| Compound | Space group | System | Theory | Remark | Result |
|---|---|---|---|---|---|
| TaRuB | Pmma | - | r2SCAN+SOC | - | electronic density of states near the Fermi level (within about 0.4 eV) 0.487 states/eV per atom |
| Sc5GeTe5 | C2/m | (100) slab, 18.1 Å film | HSE06 | - | electronic density of states near the Fermi level (within about 0.2 eV) 0.316 states/eV per atom |
| TlCdBr3 | Pnma | (010) slab, 4.1 Å film | N12 | doubtful: it includes the strain energy of another functional's geometry | surface energy per unit area -0.01 J/m^2 |
| NbNiB | P-62m | Hf substituting for Nb (Hf_Nb), 1 in 9 | r2SCAN | - | substitution energy E_sub -0.23 eV |
| Sn3AsTe2 | I4/mmm | (110) surface, 6.1 Å film | r2SCAN | doubtful | electronic density of states near the Fermi level (within about 0.2 eV) 0.454 states/eV per atom |
| Nb5As4 | I4/m | W substituting for Nb (W_Nb) (12-fold site), 1 in 15 | PET-MAD-S 1.6 (machine-learned potential) | - | substitution energy E_sub 0.85 eV |
| ZrTiPd | P4/mmm | neutral Zr vacancy (V_Zr), 54-atom cell, from the pure elements | MS-PBEl | doubtful: it includes the strain energy of another functional's geometry | formation enthalpy 3.34 eV |
| Sr5Ca2 | C2/m | La substituting for Ca (La_Ca), 1 in 8 | PBEsol | - | electronic density of states near the Fermi level (within about 0.4 eV) 1.436 states/eV per atom |